Calculations on KEuPdO3 (C2/m) with PBEsol+U yield a static dielectric constant of 14.1.